MACE-MPA-0 (machine-learned potential) predicts that Rb2AuCuTe2 (space group P-6m2) has an elastic stiffness constant C44 of 10.18 GPa, a polycrystalline Poisson's ratio ν (Hill average) of 0.258, a longitudinal acoustic velocity (polycrystalline average) of 2.930 km s⁻¹, a vt (polycrystal) of 1.673 km s⁻¹ and an elastic Debye temperature θD of 170.8 K.

PET-OMAD-S (machine-learned potential) gives Ta2AsP (space group Pmc21, orthorhombic) a Hill shear modulus of 87.97 GPa, a polycrystalline Young's modulus (Hill) of 225.3 GPa, a polycrystalline Poisson's ratio ν (Hill average) of 0.281, a longitudinal acoustic velocity (polycrystalline average) of 4.957 km s⁻¹, a vt (polycrystal) of 2.738 km s⁻¹ and an elastic Debye temperature θD of 356.4 K.